{"compound": "Mg2Cu4SiGeSe4S4", "space_group": "Amm2, orthorhombic", "method": "SCAN", "remark": "doubtful: it includes the strain energy of another functional's geometry", "mixing energy relative to Cu4Mg2SiGeS8 and Cu4Mg2SiGeSe8 in the Amm2 structure [meV atom⁻¹]": 7.800}